Within PBEsol+U, LuCo2Ge2 (I4/mmm) is found to have an average DOS within approximately ±0.2 eV of the Fermi level of 0.604 states/eV per atom.

Within MS1, Ba2CuAu (R3m, No. 160) is found to have an average DOS within approximately ±0.2 eV of the Fermi level of 0.691 states/eV per atom and a mean Fermi velocity ⟨v_F⟩ of 3.627 10⁵ m/s.

Within SCAN+rVV10, HfZrCoNi (Amm2, No. 38) (+2% biaxial strain in the (001) plane, other dimensions held) is found to have an average DOS within approximately ±0.2 eV of the Fermi level of 0.824 states/eV per atom and a mean Fermi velocity ⟨v_F⟩ of 2.919 10⁵ m/s.

Hf4Si2CN (P-3m1) was studied in r2SCAN-L, where its average DOS within approximately ±0.2 eV of the Fermi level equals 0.359 states/eV per atom.

ZrMo5Ge2 (P-4m2, No. 115) was studied in MS-B86bl, where its average DOS within approximately ±0.2 eV of the Fermi level equals 0.472 states/eV per atom.

Zr2CSi (Pmc21, No. 26) was studied in r²SCAN, where its average DOS within approximately ±0.2 eV of the Fermi level equals 0.234 states/eV per atom.

Within MS-PBEl, ScInGaAl (Pmmm, No. 47) is found to have an average DOS within approximately ±0.2 eV of the Fermi level of 0.426 states/eV per atom.

Sc2S (P-3m1, No. 164) (+2.4% uniaxial strain along [1-100]) was studied in TM, where its average DOS within approximately ±0.2 eV of the Fermi level equals 1.017 states/eV per atom and its mean Fermi velocity ⟨v_F⟩ equals 2.241 10⁵ m/s.